According to rev-vdW-DF2, solid Zn(C8H17N2)2 (C8H17N2 has SMILES C=C([N-]N(C)C)C(C)(C)C) (molecular crystal in the P-1 structure, primitive cell of 2 formula units) has a d_avg(Zn–C) of 2.007 Å, a d_avg(Zn–N) of 2.236 Å, a closest approach of carbon and hydrogen atoms in different molecules of 2.74 Å, a nearest H–H distance between neighbouring molecules of 2.25 Å, a closest approach of nitrogen and hydrogen atoms in different molecules of 2.95 Å and a closest approach of zinc and carbon atoms in different molecules of 3.84 Å.